amorphous In-Ga-Zn-O (In:Ga:Zn = 5:1:6), In atom (neighbours O at 2.02, 2.06, 2.14, 2.17 and 2.19 Å; nearest metal Ga at 3.07 Å; 2.64 Å from the defect) at an O vacancy (charge +1; the missing O was bonded to 1 In, 1 Ga and 2 Zn; nearest metals Ga at 1.7 Å, Zn at 1.8 Å, Zn at 2.0 Å, In at 2.6 Å and Zn at 3.3 Å) by HSE06 on r2SCAN geometries (remark: not checked against measurements; a learned potential made the glass; this method's Ga and In couplings were 30 to 70% too small in two measured radicals; the isotropic part lacks core polarization; this form is never the stable one in HSE06) -> Fermi contact term for ¹¹⁵In -38.6 MHz, principal value of A(¹¹⁵In) with the smallest magnitude -32.0 MHz, A_mid(¹¹⁵In) (hyperfine principal value of intermediate magnitude) -40.9 MHz, largest-magnitude principal value of the ¹¹⁵In hyperfine tensor -42.9 MHz
amorphous In-Ga-Zn oxide (In:Ga:Zn = 5:1:3), O atom (bonded to 2 In and 2 Zn; 2.84 Å from the defect) at an O vacancy (charge +2; the missing O was bonded to 1 Ga and 2 Zn; nearest metals Zn at 2.4 Å, Ga at 2.5 Å, Zn at 2.7 Å, Zn at 3.0 Å and Zn at 3.4 Å) by r2SCAN (remark: such values missed their lab check; a learned potential made the glass; includes a lasting rearrangement of the glass) -> ¹⁷O quadrupole coupling constant (C_Q) -1.59 MHz, EFG asymmetry parameter η 0.64